Calculated properties

| compound | symmetry | system | method | remark | result |
|---|---|---|---|---|---|
| amorphous indium zinc oxide with an atomic In:Zn ratio of 1:5 | - | Zn atom (with a share of the trapped electrons; neighbours O at 1.95, 1.95 and 2.03 Å; nearest metal Zn at 2.69 Å; 2.57 Å from the defect) at interstitial H (charge -1; as a hydroxyl; nearest metals Zn at 2.4 Å, Zn at 2.6 Å, Zn at 2.7 Å, Zn at 2.9 Å and Zn at 3.0 Å) | HSE06 ΔSCF on r²SCAN geometries | not checked against measurements; a learned potential made the glass; it may ionize in a larger cell; metals trap two of the electrons, and in HSE06 such forms are almost never as stable as charge +1; without the cell's charged background, about 0.2 eV higher per unit of positive charge | core-level Zn 2p binding-energy shift (relative to its element's mean in the defect-free film) -0.42 eV |
| ordered Hf$_{0.5}$Zr$_{0.5}$O$_{2}$ | P2$_{1}$, No. 4 | K dopant on a Zr site, an ordered alloy | HSE06 | the carriers may be the host's own; a charge may not be stable | highest stable charge 3 e |
| isolated Al$_{2}$O$_{3}$(010) slab of 10 cation layers built from the θ phase (C2/m) | - | indexed on a 11.8 × 2.9 × 5.6 Å cell, with 3 H2O taken up on each face per 64 Å² cell | PBEsol on r²SCAN+rVV10 geometries | not checked against measurements | energy relative to the bulk α (corundum, R-3c) phase and free H2O at 0 K 183.4 meV per cation; energy of the crystal that it was cut from relative to the bulk α (corundum, R-3c) phase 94.7 meV per cation |
| amorphous oxide with a metal composition of In:Ga:Zn = 2:1:2 | - | O atom (bonded to 2 In and 2 Zn; 2.81 Å from the defect) at interstitial H (charge +1; as a hydroxyl; nearest metals Zn at 2.4 Å, Zn at 2.5 Å, Zn at 2.5 Å, In at 2.6 Å and In at 3.0 Å) | LAK on r²SCAN geometries | such values missed their lab check; a learned potential made the glass; includes a lasting rearrangement of the glass | quadrupole coupling C_Q of ¹⁷O 2.58 MHz |
| V_O + 2 F near the a-HfO$_{2}$/a-SiO$_{2}$ interface | - | 2.7 Å into the amorphous HfO2 from interface 1 | TASK | one site in one model; one charge is only metastable; includes a wider rearrangement of the stack; the same calculation in HSE06 missed its lab check | transition level above valence band of amorphous HfO2 (+1/0) -1.22 eV |
| Al$_{2}$O$_{3}$/GaN(0001) | - | O atom (bonded to 3 Al at 1.81 to 1.95 Å; 2.6 Å from the defect's centre; 3.1 Å into the amorphous Al2O3 from the interface at the Ga face (0001) of GaN) at an O vacancy (charge 0; 1.1 Å into the amorphous Al2O3 from the interface at the Ga face (0001) of GaN) in a stack | r²SCAN ΔSCF on HSE06 geometries | atoms' shifts narrowly missed their lab check; one small model of the interface; the glass has partly ordered | core-level O 1s binding-energy shift (relative to the mean line inside the amorphous Al2O3 without the defect) -0.44 eV |
| crystalline ZrF$_{4}$ | C2/c | etch reaction ZrF4(s) + 4 iPrOH(g) → Zr(OiPr)4(g) + 4 HF(g) | r²SCAN+rVV10 | - | overall reaction energy per atom removed 4.43 eV |
| single iridium atom on the (110) face of silver | - | - | transition-state theory on PBEsol with r²SCAN+rVV10's prefactor | the same calculation in r2SCAN+rVV10 missed its lab check on barriers; the adatom is metastable, as it's lower once it enters or rearranges the surface; functionals disagree on its spin | rate per path of hopping in the second easiest direction (25 °C) 7.9e-28 s⁻¹; rate per path of hopping in the second easiest direction (100 °C) 7.3e-20 s⁻¹; rate per path of hopping in the second easiest direction (250 °C) 8.7e-11 s⁻¹; rate per path of hopping in the second easiest direction (400 °C) 9.4e-06 s⁻¹ |
| VSi$_{2}$ (vanadium disilicide) | P6$_{2}$22, No. 180 | C40 structure, in tension along [2-1-10], other stresses relaxed | r2SCAN | run without spin, though a magnetic state lies lower at the highest stress | transverse strain (along [0001], at 15% tensile strain) -2.3 %; transverse strain (along [0001], at 17.5% tensile strain) -2.8 %; transverse strain (along [0001], at 20% tensile strain) -3.4 %; transverse strain (along [0001], at 22.5% tensile strain) -4.1 % |
| the reaction MoO2(acac)2* → MoO2(CH3C(O)CC(CH3)O)(acac)* + H* on Mo(110) precovered with 4.6 NH per nm² | - | 1.75 nm² cell, acac: acetylacetonate | harmonic transition-state theory on RPBE//rev-vdW-DF2 | may be too fast, as any rise to the separated fragments isn't counted | log10 of the forward rate constant in s⁻¹ (200 °C) 7.5; log10 of the forward rate constant in s⁻¹ (300 °C) 8.5; log10 of the forward rate constant in s⁻¹ (400 °C) 9.2; log10 of the reaction probability per collision from the gas (300 °C, if the layer doesn't block it) 0.0 |
| the product complex of the gas-phase ligand exchange Ni(acac)2 + AlI3 → Ni(acac)I + Al(acac)I2 | - | triplet; acac: acetylacetonate | ωB97X-D3(BJ) | - | Al-O distance (bond that the reaction forms) 1.80 Å; Al-O Mayer bond order (bond that the reaction forms) 0.72 |
| an O vacancy near the interface of amorphous Al2O3 on ZnO(11-20) | - | 0.5 Å into the ZnO from interface 1, total charge +2, reaction: H in the O vacancy + H on a nearby anion → the vacancy + H2 | HSE06 | one path at one site in one model; not checked against measurements | reverse barrier 0.11 eV |
| AuAl2 | Fm-3m | Mo migration by the vacancy mechanism, on Al's site, paired with a vacancy of Al | PBEsol on r²SCAN geometries | not checked against measurements; a moment differs between the k-meshes; activation energies built on it missed their lab check | migration barrier (in all three dimensions) 2.42 eV |
| a-InGaZnO$_{4}$ (cooling rate 3 K/ps) | - | O atom (bonded to 1 In and 2 Ga; 3.24 Å from the defect) at an O vacancy holding one H (charge -1; as H on metal; the missing O was bonded to 2 In and 1 Zn; nearest metals In at 1.8 Å, In at 1.9 Å, Zn at 2.2 Å, Ga at 3.3 Å and Zn at 3.5 Å) | LAK on r²SCAN geometries | such values missed their lab check; a learned potential made the glass; it may ionize in a larger cell; metals trap two of the electrons, and in HSE06 such forms are almost never as stable as charge +1 | quadrupole coupling C_Q of ¹⁷O 4.88 MHz |
| clean GaN(10-10), with one Sc atom in the nearest like top site that isn't bonded to the site | - | reaction Ga(CH3)3(g) → Ga(CH3)2* + CH3* (dissociative adsorption; Ga(CH3)2 goes to the N atom and CH3 to the Ga atom) at two bonded surface atoms (bare Ga and bare N), 1.32 nm² cell | rev-vdW-DF2//r²SCAN+rVV10 | r2SCAN+rVV10 missed its lab check on barriers | activation barrier (from the adsorbed state) 0.07 eV; transition-state energy (relative to the separated reactants) -1.63 eV; reverse barrier 0.64 eV |
| gaseous WO2Cl | - | name: chlorodioxotungsten | G0W0@ωB97X-D3(BJ)//ωB97X-D3(BJ) | not checked against measurements | binding energy of occupied level 1 (counted from the highest, with levels of like energy grouped) 10.0 eV; binding energy of occupied level 2 (counted from the highest, with levels of like energy grouped) 11.9 eV; binding energy of occupied level 3 (counted from the highest, with levels of like energy grouped) 12.6 eV; binding energy of occupied level 4 (counted from the highest, with levels of like energy grouped) 12.6 eV; binding energy of occupied level 5 (counted from the highest, with levels of like energy grouped) 12.8 eV; binding energy of occupied level 6 (counted from the highest, with levels of like energy grouped) 12.9 eV |
| surface step TiBr$_{4}$* + SiI$_{3}$* → TiBr$_{3}$* + SiBrI$_{3}$* at the Si-terminated (210) surface of TiSi (axes b < c < a) | - | - | rev-vdW-DF2 | this method missed its lab check; an adsorbate has partly split; close to its periodic image, so may depend on the cell's size | activation barrier from the separately adsorbed reactants 1.15 eV |
| one Cl atom on free-standing monolayer h-BN, Stone–Wales defected | - | the relaxed defect's two sides differ, and one is called the upper, where it lands from below | rev-vdW-DF2 on r²SCAN+rVV10 geometries | bonds of the sheet break open; new bonds form within the sheet; the atom heals the defect | net spin moment 1 μB |
| amorphous oxide with a metal composition of In:Ga:Zn = 1:1:4 | - | hydroxyl's O at interstitial H (charge +1) | HSE06 on r²SCAN geometries | such values missed their lab check; a learned potential made the glass; most sites include a lasting rearrangement of the glass | size of the quadrupole coupling C_Q of ¹⁷O (mean over 23 sites) 5.18 MHz; size of the quadrupole coupling C_Q of ¹⁷O (lowest of 23 sites) 3.93 MHz; size of the quadrupole coupling C_Q of ¹⁷O (highest of 23 sites) 7.51 MHz; scatter (1σ) of the size of the quadrupole coupling C_Q of ¹⁷O (over 23 sites) 0.94 MHz; size of the quadrupole coupling C_Q of ¹⁷O (mean over the 4 sites where it's bonded to 1 Ga and 2 Zn) 5.09 MHz; size of the quadrupole coupling C_Q of ¹⁷O (mean over the 6 sites where it's bonded to 1 In and 2 Zn) 4.67 MHz |
| (001) surface of α-PbO2-type (Pbcn) GeO2 | - | with water at a chemical potential of -1.0 eV from a free molecule's energy at 0 K, lowest termination found | r²SCAN+rVV10 | this method missed its lab check | surface energy 1.05 J/m² |
| amorphous indium gallium oxide with an atomic In:Ga ratio of 1:5 | - | In atom (bonded to 6 O; 2.84 Å from the defect) at interstitial H (charge +1; as a hydroxyl; nearest metals Ga at 2.3 Å, Ga at 2.5 Å, In at 2.8 Å, Ga at 2.8 Å and In at 3.3 Å) | r2SCAN | not checked against measurements; a learned potential made the glass; includes a lasting rearrangement of the glass; without the cell's charged background, about 0.2 eV higher per unit of positive charge; with the core hole its sign may differ | initial-state In 1s binding-energy shift (relative to its element's mean in the defect-free film) -0.26 eV; initial-state In 1s binding-energy shift (relative to the same atom without the defect) 0.16 eV |
| GaP (gallium phosphide) | - | Sc dopant on a Ga site, in its lowest form at each charge | r2SCAN | not checked against measurements | relaxation volume (charge 0) 11.8 Å³; slope of the formation energy with tensile biaxial strain in the (001) plane (charge 0) -74 meV/%; slope of the formation energy with tensile strain under uniaxial stress along [110] (charge 0) -36 meV/% |
| AlN (aluminum nitride) | - | Cd dopant on an Al site, charge 0, spin 1/2, about C3v symmetry, nucleus: N with 4 Al at 1.89 Å, 2.87 Å from the atom with the most spin, mean of 3 alike | r²SCAN on HSE06 geometries | in a test radical the isotropic part was over 25% off the all-electron value | isotropic ¹⁴N hyperfine coupling a 3.64 MHz; axial ¹⁴N hyperfine coupling b (A∥ = a + 2b) 2.61 MHz |
| amorphous oxide with a metal composition of In:Ga:Zn = 5:1:6 | - | Zn atom (bonded to 4 O; 3.69 Å from the defect) at an O vacancy with one H 2.6 Å away (charge -1; as H on metal; the missing O was bonded to 2 In and 2 Zn; the metals nearest to the vacant site are In at 1.6 Å, In at 1.9 Å, Zn at 2.6 Å, Zn at 2.7 Å and Zn at 2.9 Å) | r2SCAN | such values missed their lab check; a learned potential made the glass; it may ionize in a larger cell; metals trap two of the electrons, and in HSE06 such forms are almost never as stable as charge +1; the sign means little, as η is near 1 | quadrupole coupling C_Q of ⁶⁷Zn 15.7 MHz; field-gradient asymmetry η 0.94 |
| m-zirconia | - | Si-Ge pair (Si$_\text{Zr}$–Ge$_\text{Zr}$), charge +1, spin 1/2, about C1 symmetry, nucleus: Zr with 7 O at 2.04 to 2.27 Å, 2.25 Å from the atom with the most spin | PBEsol on HSE06 geometries | the sign means little, as η is near 1 | quadrupole coupling eQVzz/h of ⁹¹Zr 18.6 MHz |
| hydroxylated bixbyite Y2O3(111), with 3.1 bridging OH per nm² | - | band of the O-H stretch of OH bonded to three Y (2 modes per cell) at the reacting site before the step O-H* + MoO2Cl2 → O-MoO2Cl* + HCl, 1.9 nm² cell | PBEsol | not checked against measurements | infrared intensity (per cell, field normal to the surface) 22 km/mol |
| Si (silicon) | - | Co-Ga pair (Co$_\text{i}$–Ga$_\text{Si}$), charge 0, spin 1, about C3v symmetry, nucleus: Si with 4 Si at 2.35 to 2.36 Å, 4.49 Å from the atom with the most spin, mean of 6 alike | r²SCAN on HSE06 geometries | the isotropic part lacks core polarization | isotropic ²⁹Si hyperfine coupling a -5.65 MHz; axial ²⁹Si hyperfine coupling b (A∥ = a + 2b) -0.70 MHz |
| the reaction CH3OH* → CH3O* + H* on Ru(0001) precovered with 2.9 CH2CHCH2 per nm² | - | 1.02 nm² cell | harmonic transition-state theory on RPBE//rev-vdW-DF2 | - | log10 of the forward rate constant in s⁻¹ (200 °C) 2.9; log10 of the forward rate constant in s⁻¹ (300 °C) 4.3; log10 of the forward rate constant in s⁻¹ (400 °C) 5.3; log10 of the backward rate constant in s⁻¹ (300 °C, per site at unit coverages) 4.3 |
| non-attaching electron-impact ion-pair formation SbCl$_{3}$(py) → SbCl$_{2}$(py)⁺ + Cl⁻ in the gas phase | - | py: pyridine | B2GP-PLYP-D3(BJ)//ωB97X-D3(BJ) | not checked against measurements | thermochemical threshold energy at 0 K 5.81 eV |
| H-Ge(110) surface with each top Ge atom singly terminated | - | etch step (*Ge)(*GeH)2GeF + H2O(g) → (*GeH)2GeF(OH) + *GeH (H2O breaking the Ge-Ge back bond), 1.36 nm² cell | HSE06-D3(BJ)//r²SCAN+rVV10 with a ωB97M-V cluster correction | not checked against measurements | adsorption energy before reaction (negative if bound) -0.27 eV; reaction energy (from the separated reactants to the product) 0.31 eV |
| amorphous oxide with a metal composition of In:Ga:Zn = 2:1:3 | - | Zn atom (bonded to 4 O; 3.84 Å from the defect) at an O vacancy holding one H (charge -1; as H on metal; the missing O was bonded to 3 In and 1 Zn; nearest metals In at 2.0 Å, Zn at 2.4 Å, In at 2.4 Å, In at 2.5 Å and Zn at 2.9 Å) | r2SCAN | not checked against measurements; a learned potential made the glass; metals trap two of the electrons, and in HSE06 such forms are almost never as stable as charge +1; includes a lasting rearrangement of the glass; without the cell's charged background, about 0.2 eV higher per unit of positive charge; with the core hole its sign may differ | initial-state Zn 1s binding-energy shift (relative to its element's mean in the defect-free film) 0.49 eV; initial-state Zn 1s binding-energy shift (relative to the same atom without the defect) -0.10 eV |
| NiSi$_{2}$ (nickel disilicide) | - | open step edge parallel to [11$\bar{2}$] between (111) terraces, fluorite structure, unreconstructed, terrace ending in a whole Si-Ni-Si layer, one layer high, from the vicinal (375) surface with terraces 9.5 Å wide, second lowest-energy edge termination in PBEsol at midway chemical potentials, whose least coordinated atom is Si with 5 neighbours, stoichiometric, mean over the Si atoms with 6 neighbours within 2.80 Å | PBEsol | - | outward displacement from the bulk site (normal to the vicinal surface) -0.14 Å; mean change in its bond lengths from the bulk -1.7 % |